First-principles data

According to rVV10, Ta2O5 [C2/m] has a G_VRH of 56.41 GPa, a VRH Young's modulus of 154.8 GPa, a Poisson's ratio νH in the Hill approximation of 0.372, a longitudinal sound velocity vl (polycrystalline) of 6.130 km/s, an isotropic aggregate VS of 2.770 km/s and a θD from the mean sound velocity of 383.5 K. When Ta2O5 (phase not stated) is measured, the shear modulus is 58 GPa (effective C44 of textured sputtered film, surface acoustic waves), the Young's modulus is 116 GPa (film, ion-beam sputtered, 150 nm on fused silica, nanoindentation continuous stiffness), the Poisson's ratio is 0.29 (film), the longitudinal speed of sound is 4.8 km/s (textured polycrystalline sputtered film) and the transverse speed of sound is 2.6 km/s (textured sputtered film, surface acoustic waves).
At the SOGGA level, LaIr2In2 [I4/mmm] shows a D(E) averaged from about 0.2 eV below to about 0.2 eV above EF of 0.543 states/eV per atom.
At the DFT-PBEsol level, Bi2SSe2 [C2/m] shows a calculated minimum direct band gap of 0.542 eV.
At the hybrid DFT (HSE06) level, Mn3Pt5 [P2/m, no. 10] (-0.5% biaxial strain in the (001) plane) shows a net magnetization of 0.00 μB/atom.
According to DFT-PBEsol, Fe2B [I4/mcm, no. 140] (spins 120° spiral) has an average nearest-neighbor distance ⟨dNN⟩ of 2.113 Å.
According to SevenNet-0 (machine-learned potential), WZnGa2 [I-4m2, no. 119] has a c11 of 177.2 GPa, a c12 of 207.3 GPa, a c13 of 159.4 GPa, a c33 of 320.5 GPa and a c44 of 56.11 GPa.
According to DFT (r2SCAN), Ti2Ag [I4/mmm] (-0.75% uniaxial strain along [100]) has a unit-cell parameter c of 11.93 Å, a density ρ of 6.613 g cm⁻³, an average nearest-neighbor distance ⟨dNN⟩ of 2.831 Å, a shortest Ag nearest-neighbour distance of 2.911 Å, a maximum first-shell Ag–neighbour separation r_max of 2.935 Å and an average transverse strain of 0.258 %. When unstrained Ti2Ag (MoSi2 type (C11b), I4/mmm) is measured, c = 11.82 Å.
At the MACE-MPA-0 (machine-learned potential) level, HfVO4 [I4_1md, no. 109] (+1.5% uniaxial strain along [100]) (remark: doubtful: the cells may differ in a second way, such as a distortion that only some of them made, so their differences needn't come from the stated change) shows a ΔE vs. the undeformed cell of 2.967 meV atom⁻¹ and a σ (uniaxial, tension positive) of 2.674 GPa.
According to DFT-PBEsol, NdNiAl2 [Cmcm] (-2% uniaxial strain along [001]) has a calculated band gap of 0.00 eV.
At the DFT (r2SCAN) level, W3NbSe8 [P-6m2, no. 187] shows a calculated band gap of 0.00 eV.
According to SevenNet-0 (machine-learned potential), Sc2InSbO6 [R3] (on the lattice of Sc2BiSbO6) has a G_VRH of 31.85 GPa, a VRH Young's modulus of 76.16 GPa, a c11 of 117.4 GPa, a c12 of 46.50 GPa, a c13 of -0.04 GPa and a c33 of 73.77 GPa.
At the DFT (r2SCAN) level, Hf5TaGeC3 [P3m1, no. 156] shows a D(E) averaged from about 0.2 eV below to about 0.2 eV above EF of 0.442 states/eV per atom.
According to HSE12, WSi [P2_13, no. 198] (+4.5% uniaxial strain along [111]) has a calculated band gap of 0.00 eV.
According to DFT-PBEsol, Al3PAs2 [Immm, no. 71] has a D(E) averaged from about 0.2 eV below to about 0.2 eV above EF of 0.366 states/eV per atom.
According to LDA (VWN), ScOI [Pmmn, no. 59] has a hole effective mass (harmonic mean over directions) of 0.897 mₑ.
According to DFT (r2SCAN), Na2ThSb2 [P-3m1, no. 164] (+2.25% shear strain between [1-100] and [11-20]) has a calculated band gap of 1.15 eV.
At the BLYP level, Hf2PdSb3 [P-4m2, no. 115] shows a D(E) averaged from about 0.2 eV below to about 0.2 eV above EF of 0.526 states/eV per atom.
At the hybrid DFT (HSE06) level, CdGa3 [Cmmm, no. 65] (+2% uniaxial strain along [010]) shows a calculated band gap of 0.00 eV.
At the DFT (r2SCAN) level, Zr2PdSi2 [Immm, no. 71] (at 6 GPa) shows a lattice constant a of 3.768 Å, a unit-cell edge length b of 5.344 Å, a unit-cell parameter c of 8.151 Å, a density ρ of 6.981 g cm⁻³, an average nearest-neighbor distance ⟨dNN⟩ of 2.527 Å and a shortest Pd nearest-neighbour distance of 2.410 Å.
According to HISS, Na2PdSe2 [Cmc2_1, no. 36] has a calculated minimum direct band gap of 2.660 eV.
According to hybrid DFT (HSE06), CoNi4 [I4/m, no. 87] (+4.5% shear strain between [110] and [001]) has a D(E) averaged from about 0.2 eV below to about 0.2 eV above EF of 0.279 states/eV per atom, a spin polarization near EF of -31.29 % and a largest local spin magnetic moment μ_spin of 2.139 μB.
According to DFT-PBEsol, FeRh3 [P63/mmc] (remark: not the ground state) has an E_form of -0.02 eV per atom.
At the DFT (r2SCAN) level, Al5As4P [I-4] shows an atomic volume of 22.4 Å3/atom.
According to PET-OMat-S (machine-learned potential), HfRh [P4/mmm] (on the lattice of TiRh) has a G_VRH of 80.79 GPa, a VRH Young's modulus of 224.0 GPa, a c11 of 418.3 GPa, a c12 of 268.5 GPa, a c13 of 288.9 GPa and a c33 of 433.9 GPa.
According to hybrid DFT (HSE06), Ti2HfTaC2N2 [C2/m, no. 12] has an E_form of -1.32 eV per atom.
At the DFT (r2SCAN) level, TaSiC2 [P-4m2, no. 115] shows an E_form of 0.11 eV per atom.
According to DFT (LDA), C12H6N2O2S [P21/c] (at 2 GPa) has an electron effective mass of 3.76 mₑ.
According to r2SCAN+rVV10, V2MnS4Se2 [P3m1, no. 156] (remark: doubtful) has an E_form of -0.88 eV per atom.
At the MS0 level, Fe3Ni [P4/mmm, no. 123] shows a net magnetization of 2.30 μB/atom.
According to DFT (r2SCAN), Pb3O4 [P42/mbc] (-3.6% uniaxial strain along [110]) has an electron effective mass of 0.38 mₑ.
According to hybrid DFT (HSE06), a sheet of ScGeBiTe4 (+3% biaxial strain in its plane) has a calculated band gap of 1.10 eV.
At the DFT (r2SCAN) level, ScPt5Sb [P4/mmm] (+3.6% uniaxial strain along [100], other dimensions held) shows a D(E) averaged from about 0.2 eV below to about 0.2 eV above EF of 0.163 states/eV per atom, a ΔE vs. the undeformed cell of 17.38 meV atom⁻¹ and a σ (uniaxial, tension positive) of 8.658 GPa.